Computed values

When gaseous WHCl3 (name: trichlorohydridotungsten) is calculated with PBE0-D3(BJ)//ωB97X-D3(BJ) (remark: the singlet is spin-contaminated, so the true gap is probably about twice this), the singlet energy relative to the triplet (without ZPE) is 0.36 eV. We ran r²SCAN-D4//ωB97X-D3(BJ) on gaseous GaMe(hfac)⁻ (triplet, anion of: (hexafluoroacetylacetonato)(methyl)gallium) (remark: the singlet is spin-contaminated, so the true gap is probably about twice this; a ground state's spin is unsure) and found that its singlet energy relative to the triplet (without ZPE) is 0.03 eV.